Computed values

The (100) facet of AgNa2As (space group No. 63) (top layer Na, then AgAs, from the bulk band edges) was studied in DFT (r2SCAN), where its ionization energy equals 2.80 eV.

Within hybrid DFT (HSE06), the (010) facet of orthorhombic CZGeS (top layer Cu2S2, then ZnGeS2, from the bulk band edges) is found to have an ionization energy of 5.66 eV.

The (100) facet of In4As3P (space group No. 25) (top layer In2As2, then In2AsP, from the bulk band edges) was studied in hybrid DFT (HSE06), where its ionization energy equals 5.28 eV.

The (10-10) surface of BaAl2Si2O8 (space group P-3) (ending in half a plane of BaO2 over AlSiO, from the bulk band edges) was studied in DFT (r2SCAN), where its ionization energy equals 8.00 eV.